Computed values

one-shot HSE06 on r2SCAN+rVV10 orbitals and geometries predicts that a free-standing (100) film of 6 cation layers cut from anatase (I41/amd) TiO2 (bare) (remark: not checked against measurements; the k-mesh can miss a band edge) has an ionisation energy (mean of both faces) of 8.11 eV.
RPBE//rev-vdW-DF2 predicts that Ru(cyclo[C(CH2CH3)CCHCHCH])(EtCp) adsorbed on Ru(10-15) (remark: the same calculation in rev-vdW-DF2 missed its lab check) has a formation energy (against Ru(s), CH4(g) and H2(g)) of 14.45 eV.
HSE06 on r2SCAN geometries gives a Ga atom (neighbours O at 1.85, 1.86 and 1.87 Å; nearest metal Zn at 3.05 Å; 1.67 Å from the defect) with the most spin in its sphere at an O vacancy (charge +1; the missing O was bonded to 1 Ga and 2 Zn; nearest metals Ga at 1.7 Å, Zn at 1.9 Å, Zn at 2.0 Å, Ga at 3.1 Å and Zn at 3.2 Å) in Ga-Zn-O in the amorphous phase (Ga:Zn at. ratio 1:5) (remark: a learned potential made the glass; this form is never the stable one in HSE06) a net s spin on the atom (in its PAW sphere) of 0.076 electrons, a net p spin on the atom (in its PAW sphere) of 0.097 electrons and a net d spin on the atom (in its PAW sphere) of 0.009 electrons.
r2SCAN+rVV10 gives an aluminum interstitial defect (Al_{i}) in trigonal tellurium a distance from the Al atom to its nearest neighbour, Te (charge +3) of 2.60 Å, a distance from the Al atom to its nearest neighbour, Te (charge +1) of 2.58 Å and a distance from the Al atom to its nearest neighbour, Te (charge 0) of 2.58 Å.
r2SCAN+rVV10 gives a surface O atom (bonded to Si; accepting an H bond from N, accepting an H bond from O; 0.4 Å below the adsorbate-free surface's top heavy atom) beside reacted Zr(NEtMe)4 (turned into C12H34N4Zr (with H2 from the slab, on O)) on amorphous SiO2 bearing 4.1 OH groups per square nanometer (coverage 0.69 × 10¹⁴ cm⁻²) (remark: one small patch, and a learned potential made the glass; the surface is metastable, as it has a lower form; other products may be lower) a bond length O-Si of 1.57 Å, a hydrogen-bond length from H to its acceptor (accepted from O) of 1.55 Å and a hydrogen-bond length from H to its acceptor (accepted from N) of 1.70 Å.
r2SCAN+rVV10 predicts that a substrate-free ZrO2 film 8 cation layers thick, cut parallel to the (-101) plane of the monoclinic P21/c crystal (+1.5% in-plane biaxial strain, unpassivated) (remark: not checked against measurements) has a mean cation Bader charge in cation layer 1 (counted from the surface, mean of both faces) of 2.59 e, a mean cation Bader charge in cation layer 2 (counted from the surface, mean of both faces) of 2.66 e, a mean cation Bader charge in cation layer 3 (counted from the surface, mean of both faces) of 2.67 e and a mean cation Bader charge in cation layer 4 (counted from the surface, mean of both faces) of 2.68 e.
r2SCAN-D4//ωB97X-D3(BJ) predicts that the gas-phase reaction RuCp2 + Si(NH2)4 → Ru(NH2)Cp + Si(NH2)3(cyclo[CHCHCHCHCH]) (second reactant: a molecular model of an amino group; surface modeled: silicon nitride) (remark: not checked against measurements) has a reaction enthalpy at 298 K of 335.2 kJ/mol.
r2SCAN on HSE06 geometries predicts that substitutional aluminum on the silicon site (AlSi) in sinoite (disilicon dinitride oxide) (charge +1, spin 1, about C1 symmetry, nucleus: Si with 1 O at 1.61 Å and 3 N at 1.70 to 1.76 Å, 1.76 Å from the atom with the most spin) has a net spin on the atom (in its Voronoi cell) of -0.009 electrons.
r2SCAN+rVV10 gives the Ru monomer on a monolayer of Rh strained pseudomorphically to Ir(111) (remark: the program warned about an electronic state; the added element's arrangement is assumed) an energy in the hcp hollow less that in the fcc hollow of -0.073 eV.
r2SCAN on HSE06 geometries gives interstitial F next to interstitial O in diamond cubic Si [Fd-3m] (charge 0, spin 1/2, about Cs symmetry, nucleus: Si with 4 Si at 2.33 to 2.36 Å, 5.45 Å from the atom with the most spin) (remark: this charge is never the stable one; the isotropic part lacks core polarization) an isotropic ²⁹Si hyperfine coupling a of -20.6 MHz and an axial ²⁹Si hyperfine coupling b (A∥ = a + 2b) of -0.84 MHz.
HSE06 (relaxed in HSE06) gives H_i in amorphous InGaZnO4 (remark: a learned potential made the glass; not checked against measurements; the RPA puts such levels lower in energy) a standard deviation over sites of the transition level (+1/-1, counting only the hydride at -1) of 0.19 eV.
ωB97X-D3(BJ) predicts that gaseous LiCp⁺ (doublet, cation of: (cyclopentadienyl)lithium) has a zero-point energy of 2.220 eV.